Task: estimate the r2SCAN+rVV10 result for a neutral Sn monovacancy (site 2 of 2) in PtSe8Sn2Ti (P1) (periodic cell with 24 atoms).
Answer: density of states within about 0.4 eV of the Fermi level 0.145 states/eV per atom

Q: What does DFT-r2SCAN give for Sc3C (Immm)?
A: The density of states within about 0.4 eV of the Fermi level is 1.009 states/eV per atom, the shear modulus (Hill average) is 50.62 GPa, the Young's modulus (Hill average) is 123.9 GPa, the Poisson's ratio (Hill average) is 0.224, the longitudinal speed of sound in a polycrystal is 6.761 km/s and the transverse speed of sound in a polycrystal is 4.034 km/s.

Task: estimate the PET-MAD-S 1.6 (machine-learned potential) result for AgZnIn (P3m1).
Answer: volume 18.9 Å³/atom

Q: What does DFT-r2SCAN give for the (11-20) surface of RbSnInCl6 (P312) (7.0 Å film)?
A: The electron affinity is 3.15 eV.